First-principles data

Zr2PtGeSi in C2/m by r²SCAN+rVV10 -> atomic volume 17.3 Å^3/atom
Ge3O4(010) surface in Pbam, 8.4 Å film by GGA-PBEsol -> ionisation energy 5.97 eV
CsRb2Ag3P2 in R-3m by HSE -> bulk elastic modulus 23 GPa
ilmenite-type ZnTiO3 in R-3, (10-11) surface, 16.7 Å film by HISS -> ionisation energy 8.38 eV
GaAl2P3(110) surface in Cmc2_1, 7.6 Å film by HSE -> specific surface energy 0.86 J m⁻²
AlB2-type TiB2, Lu atom occupying a Ti lattice site, 1 in 8 by PBEsol+DMFT -> largest persistent d-electron local moment in the paramagnet 0.043 μ_B, largest instantaneous d-electron local moment 1.548 μ_B
Mn2Fe2Co in I4/mmm by rMS-RPBEl -> density of electronic states g(E) within roughly 0.4 eV on either side of the Fermi level 0.869 states/eV per atom, electron spin polarization in an energy window around EF 32.99 %, highest spin moment of any atom 2.689 μ_B
Mg2IrZn2 in C2/c by PET-OMAD-S (machine-learned potential) -> arithmetic mean of the Voigt and Reuss shear moduli 44.27 GPa, isotropic Young's modulus in the Voigt–Reuss–Hill (VRH) scheme 114.3 GPa, isotropic Poisson ratio (VRH) 0.290, polycrystalline longitudinal sound velocity 4.315 km s⁻¹, shear sound speed (polycrystalline) 2.345 km s⁻¹, ΘD (elastic) 313.6 K
K2Sc2Bi2Se in I4/mmm, Cl atom occupying a Se lattice site, 1 in 5 by r²SCAN -> lattice parameter a 5.066 Å, length of lattice vector c 18.03 Å, average distance from the dopant site to its 4 nearest neighbors 2.534 Å, relative change in volume per atom -0.723 %
CaZn(11-20) surface in R-3m, 4.3 Å film by r²SCAN -> work function φ 3.02 eV
Mg3Cd3Zn2O8 in C2/m, neutral missing O atom (site 3 of 4), 32-atom cell by HISS -> calculated largest energy gap near the Fermi level 2.106 eV, calculated ε(lowest unoccupied) − ε(highest occupied) 2.106 eV
MgHf5Ni6 in Immm by TM (remark: doubtful: it includes the strain energy of another functional's geometry) -> formation energy -0.38 eV per atom